DFT-PBEsol predicts that a (11-20) surface slab of LaAg2Zn (thickness: approx. 11 Å, indexing: ordered cell) has a WF of 3.7 eV. DFT-r2SCAN predicts that a (10-10) slab of LaRu2NiGa4 (R-3m) (4.8-Å-thick slab) has a WF of 4.2 eV. DFT-PBEsol predicts that a (311) slab of L12 VIr3 (6.9-Å-thick slab) has a WF of 4.9 eV. mBEEF predicts that the (001) surface of Ba4InO (I41/a) (18.0 Å film) has a WF of 2.1 eV. optB88-vdW gives the (100) surface of ScAg8 (I4/mmm) (8.6 Å film) a WF of 4.6 eV. DFT-r2SCAN predicts that the (110) surface of CoPt4Pd (P4/mmm) (3.8 Å film) has a WF of 5.5 eV. MVS predicts that the (10-10) surface of PdNi5 (P-3m1) (8.8 Å film) has a WF of 4.7 eV. DFT-PBEsol gives a (0001) surface slab of Ti3W4 (thickness ≈ 13 Å, indexed as {111} in the underlying cubic cell) a WF of 4.6 eV. DFT-HSE06 predicts that a (010) surface slab of AuAg4Sn (≈9-Å-thick layer with the outermost Sn substituted by Ga, indices in the ordered crystal's lattice basis) has a WF of 4.0 eV. DFT-HSE06 gives the (100) surface of SrZn2GeSi (I4mm) (8.7 Å film) a WF of 3.3 eV. DFT-r2SCAN predicts that a 2D sheet of TaS5 (P21/m) (1-layer-thick film) (remark: doubtful) has a WF of 4.9 eV. r2SCAN+rVV10 predicts that a (100) slab of BaCo2Ga5 (Immm) (4.0-Å-thick slab) has a WF of 3.0 eV. SG4 gives the (10-10) surface of WPt5 (R32) (8.3 Å film) a WF of 5.0 eV. optPBE-vdW gives the (10-10) surface of Zr6SiSb2 (P-62m) (19.5 Å film) a WF of 3.9 eV. vdW-DF3-opt1 gives a (110) film of Ru4RhAl5 (about 9 Å thick ({310} on the underlying cubic axes), with Pt for the outermost Al) a WF of 5.1 eV. HISS predicts that a (10-10) slab of SnAs (P63/mmc) (13.7-Å-thick slab) has a WF of 5.1 eV. HSE03 gives the (110) surface of MgScZr2 (P4mm) (6.7 Å film) a WF of 3.5 eV. DFT-r2SCAN gives the (100) surface of Sc5PSe4 (I4/m) (4.3 Å film) a WF of 3.0 eV. DFT-HSE06 gives the (10-10) surface of CaZnSn (P63mc) (8.0 Å film) a WF of 4.0 eV. DFT (LDA) predicts that a (11-20) slab of Co2Ni7 (P-31m) (4.2-Å-thick slab) has a WF of 4.9 eV. DFT-r2SCAN gives a (100) slab of Nb2MnSi2 (P4/mbm) (6.3-Å-thick slab) (remark: not the ground state) a WF of 4.0 eV. mBEEF predicts that a (100) slab of ZrIrAs (Imm2) (6.2-Å-thick slab) has a WF of 4.3 eV. DFT-HSE06 gives a (11-20) slab of Ti2V2C3N (R-3m) (7.4-Å-thick slab) a WF of 3.9 eV. DFT-PBEsol gives a (001) slab of Rh2In9 (P21/c) (14.5-Å-thick slab) a WF of 4.1 eV. DFT-r2SCAN gives a (100) slab of RbCuFCl2 (I4/mcm) (10.9-Å-thick slab) a WF of 6.3 eV. DFT-HSE06 gives the (100) surface of WTiSiGe3 (C2) (6.3 Å film) a WF of 4.5 eV. DFT-r2SCAN gives a (10-10) film of Y4PdZn2Al (about 7 Å thick ({211} on the underlying cubic axes), with Ga for the outermost Al) a WF of 3.2 eV. DFT-PBEsol predicts that a (110) surface slab of VWFe2 (~8 Å thick, outermost Fe replaced by Mn) (remark: doubtful) has a WF of 4.9 eV. DFT-r2SCAN gives a (101) slab of Ca9In4 (I4/m) (4.9-Å-thick slab) a WF of 2.7 eV. DFT-PBEsol gives a (001) surface slab of Ca2In2Bi3 (thickness ≈ 10 Å, indexed as {0001} in the underlying hexagonal cell, Ga substituted for the outermost In) (remark: doubtful) a WF of 4.4 eV. vdW-DF3-opt1 gives a (11-20) surface slab of LaYCu2Si2 (≈8-Å-thick layer with the outermost Cu substituted by Au, indices in the ordered crystal's lattice basis) a WF of 3.9 eV. optB88-vdW gives a (110) slab of MgNb2Ir3 (P4/mmm) (6.2-Å-thick slab) a WF of 4.7 eV.